HISS run on C on Si's site with added H near the interface of pseudomorphic Si0.75Ge0.25 on Si(001), located in Si, interface 1 at a distance of 3.4 Å (remark: one site in one model; not checked against measurements) finished: passivation reaction energy relative to H₂ molecules, with the Fermi level at Si₀.₇₅Ge₀.₂₅ midgap (negative if exothermic) = 0.51 eV
HISS run on an In vacancy with added 2 H near the interface of amorphous HfO2 on amorphous In2O3, 0.8 Å into the amorphous In2O3 from interface 1 (remark: one site in one model; includes a wider rearrangement of the stack; not checked against measurements) finished: DFT reaction energy of passivation against H₂ molecules, EF at mid-gap in amorphous In₂O₃ (negative values exothermic) = -4.64 eV
HSE run on O vacancy with added 2 H near the interface of SiO2 on the polar faces of 4H-SiC, depth 2.6 Å from interface 1 into amorphous SiO₂, 4H-SiC Si face (0001) (remark: one site in one model; not checked against measurements) finished: energy of the passivation reaction with atoms taken from or returned to H₂ molecules, for a Fermi level in the middle of the 4H-SiC band gap (negative when exothermic) = -0.42 eV
r²SCAN run on a Ga dangling bond (backed by three N) with added H near the interface of Si3N4 on the polar faces of GaN, 0.6 Å into the GaN from interface 1, the Ga face, (0001), of GaN against Si3N4 (remark: one site in one model; a lower structure may be missing; not checked against measurements) finished: passivation reaction energy relative to H₂ molecules, with the Fermi level at GaN midgap (negative if exothermic) = -0.42 eV
HISS run on O vacancy decorated with 2 H atoms in the interfacial region of HfO₂ on Si(001), located 2.7 Å into the amorphous HfO₂ film from interface 1, the upper (001) silicon surface (remark: one site in one model; a nearby site is lower; a lower state of another sort isn't counted; a lower structure may be missing; not checked against measurements) finished: passivation energy E_pass vs. molecular H₂ (EF = Ev + Eg/2 of Si, exothermic if negative) = -0.51 eV
HISS run on As on Ga's site with added H near the interface of Al2O3 on cation-terminated In0.5Ga0.5As(001), bottom cation-terminated (001) In₀.₅Ga₀.₅As/Al₂O₃ interface #2, site 9.3 Å into In₀.₅Ga₀.₅As (remark: one site in one model; the passivant doesn't stay bonded at the defect; not checked against measurements) finished: passivation reaction energy relative to H₂ molecules, with the Fermi level at In₀.₅Ga₀.₅As midgap (negative if exothermic) = 0.07 eV
r²SCAN run on O vacancy with added H near the amorphous Al₂O₃/amorphous InGaZnO₄ interface, 1.2 Å deep in a-Al₂O₃, measured from interface 1 (remark: one site in one model; the defect moves or rebonds away from this site; a lower structure may be missing; the passivant doesn't stay bonded at the defect; includes a wider rearrangement of the stack; its depth differs with its charge; not checked against measurements) finished: DFT reaction energy of passivation against H₂ molecules, EF at mid-gap in amorphous InGaZnO₄ (negative values exothermic) = -1.30 eV
HISS run on an O vacancy with added 2 H near the interface of amorphous HfO2 on amorphous SiO2, 0.8 Å into the amorphous SiO2 from interface 1 (remark: one site in one model; not checked against measurements) finished: DFT reaction energy of passivation against H₂ molecules, EF at mid-gap in amorphous HfO₂ (negative values exothermic) = -0.37 eV